crystal & symmetry & system & method & result \\
\hline
In$_2$Ga$_3$P$_5$ & R3m, rhombohedral & - & DFT-r2SCAN & unit cell dimension a 3.980 Å; lattice parameter c 49.01 Å; calculated density 4.398 g/cm^3; mean distance to the closest neighbouring atom 2.406 Å \\
In$_2$NAs & P3m1, trigonal & +1.5% isotropic strain within the (10-10) plane & PET-MAD-S 1.6 (machine-learned potential) & volume per atom 21.8 Å³/atom \\
CuAsTe & Pmn2$_1$, orthorhombic & - & DFT-HSE06 & DOS near E$_F$ (about ±0.2 eV) 0.372 states/eV per atom \\
Mg$_3$In & P6$_3$/mmc, hexagonal & same cell size and shape as Ti$_3$In & DFT-r2SCAN & DOS near E$_F$ (about ±0.2 eV) 0.385 states/eV per atom \\